DFT results

Task: estimate the r2SCAN meta-GGA result for Zn replacing Hf near the interface of an amorphous HfO2 layer on amorphous InGaZn4O7 (interface 1, depth 2.5 Å into a-HfO2, 7 oxygen neighbors) (remark: one site in one model; the same calculation in HSE06 missed its lab check).
Answer: effective correlation energy U (charge 0) 0.43 eV and effective correlation energy U (charge -1) -0.13 eV

Q: What does r2SCAN meta-GGA give for an O vacancy near the interface of amorphous SiO2 on β-Ga2O3(-201) (2.9 Å into the β-Ga2O3 from interface 1, at a site bonded to 4 Ga) (remark: one site in one model; not converged with the cell's size; the same calculation in HSE06 missed its lab check)?
A: The effective correlation energy U (charge +1) is -0.81 eV and the effective correlation energy U (charge -1) is -0.96 eV.